Simulation summary

With GGA-PBEsol, we obtain for As diffusion along the Σ5 (310)[001] symmetric tilt grain boundary in fcc Cu (remark: the same calculation in r2SCAN missed its lab check) an energy of the substitutional As above the most stable state of As there of 0.00 eV, an energy of the pair of substitutional As and a vacancy on Cu sites above the most stable state of As there of 0.56 eV and an energy of the As interstitial or interstitialcy above the most stable state of As there of 0.34 eV.